Computed values

formation of MoO2(SiBrF2)Br from MoO2Br2 and SiF2 via gas-phase insertion by r2SCAN-D4//ωB97X-D3(BJ) (remark: the same calculation in ωB97M-V missed its lab check on transition metals' reaction enthalpies; a species has a lower, rearranged form) → enthalpy change of the reaction at 298 K -105.9 kJ mol⁻¹
interstitial C at the (211) twin boundary in C11b WSi2, most stable interstitial site, one solute atom per 0.85 nm² by r2SCAN (remark: not checked against measurements) → segregation energy referenced to an interstitial site in bulk WSi2 (negative values favor segregation) -2.89 eV
gas-phase unimolecular decomposition of the FeF2(CO) cation to FeF(CO) + F⁺ by ωB97M-V//ωB97X-D3(BJ) (remark: not checked against measurements) → reaction energy for dissociation at 0 K 12.46 eV
zinc-blende Si0.5Ge0.5 in F-43m, interstitial silicon (Si_i), an ordered alloy, charge 0, atom: Ge with 4 Si at 2.39 to 2.58 Å and 1 Ge at 2.63 Å, bonded to the defect's own Ge by r2SCAN ΔSCF (remark: such values missed their lab check; one k-point can split like atoms by about 0.3 eV) → change in germanium 2p binding energy from its perfect-crystal value 0.26 eV, initial-state component of the germanium 2p XPS chemical shift, referenced to the defect-free host 0.38 eV, core-hole screening component of the germanium 2p XPS chemical shift vs. the defect-free crystal -0.12 eV
ordered Sc0.125Al0.875N in Cm, titanium-for-scandium substitution (Ti_Sc), an ordered alloy by HSE06 (remark: this method missed its lab check on levels) → ZPL energy for hole capture by the 0 charge state 3.84 eV, Franck–Condon shift for hole capture at charge 0 0.88 eV, mean phonon energy of the q → q + 1 hole-capture transition with q = 0 88 meV, lower bound to the Huang-Rhys S factor for hole capture at a centre in charge state 0 10.0, classical nonradiative hole-trapping barrier (defect charge 0 before capture) 2.50 eV, Eem (radiative h⁺ capture, initial charge 0) 2.96 eV
N2 adsorbed on the Si-terminated (112) surface of tetragonal MoSi2 by r2SCAN+rVV10//rev-vdW-DF2 (remark: the same calculation in rev-vdW-DF2 missed its lab check) → adsorption energy E_ads (negative = bound) -0.12 eV, formation energy referenced to gas-phase NH3 and H2 1.86 eV
LuNiPb in P-62m, r2SCAN structure by r2SCAN + spin-orbit coupling + Boltzmann transport with a constant mean free path (remark: not checked against measurements) → orbital contribution to the transverse MR ratio (3-axis avg., B·λ = 100 T·nm) 0.93 %, orbital contribution to the transverse MR ratio (3-axis avg., B·λ = 1000 T·nm) 35 %, longitudinal Lorentz-force magnetoresistance Δρ/ρ0 (three-axis mean, B × mean free path = 100 T nm) 0.31 %, longitudinal Lorentz-force magnetoresistance Δρ/ρ0 (three-axis mean, B × mean free path = 1000 T nm) 14 %
electron-induced heterolytic cleavage GeOBr → GeBr⁺ + O⁻ in the gas phase by ωB97M-V//ωB97X-D3(BJ) (remark: not checked against measurements) → reaction threshold energy from thermochemistry at 0 K 9.76 eV